Calculated properties

formula & space group & case & theory & remark & result \\
\hline
WMoPt2 & P4/mmm & - & r²SCAN+SOC & - & DOS near E$_{F}$ (about ±0.4 eV) 0.725 states/eV per atom \\
Pu-Ru compound PuRu & Pm$\bar{3}$m & (110) face, film thickness 9.4 Å & WC & doubtful: it includes the strain energy of another functional's geometry & E$_{surf}$ 1.3 J/m2 \\
Cd$_{3}$Hg$_{4}$STe$_{6}$ & Cm & - & PET-MAD-S 1.6 (machine-learned potential) & - & ΔE$_{f}$ -0.4 eV atom⁻¹ \\
Mg-Zn-In compound Mg$_{3}$ZnIn & C2/m & (110) face, film thickness 8.1 Å & SCAN+rVV10 & doubtful & DOS near E$_{F}$ (about ±0.2 eV) 0.323 states/eV per atom \\
cadmium zinc selenide (CdZn$_{2}$Se$_{3}$) & - & neutral Zn$_\text{Cd}$ center in a sheet, 36-atom host supercell & r²SCAN & - & VBM depth below vacuum 6.3 eV \\
La-Sc-Sn compound La$_{9}$ScSn$_{2}$ & P4/mmm & neutral La$_\text{i}$ center, vs. pure elements, 24 atoms/cell & GGA-PBEsol & - & formation energy E$_{f}$ 1.7 eV \\
yttrium vanadium oxide (Y$_{3}$VO$_{6}$) & R$\bar{3}$ & - & B1WC & - & calculated E$_{LUMO}$ − E$_{HOMO}$ 2.334 eV; maximum atom-resolved spin moment 1.852 μ_B \\
Y-Cu-Al compound Y$_{3}$CuAl$_{5}$ & P$\bar{6}$2m & - & r²SCAN+D3(BJ)-ATM & - & ΔE$_{f}$ -0.5 eV atom⁻¹ \\